| Formula | Space group | Functional | Calculated electronic band gap [eV] |
|---|---|---|---|
| YCu₂Se₃ | C2/m | HSE | 0.00 |
| Sr2NiCuGa2 | Ibam | r²SCAN | 0.00 |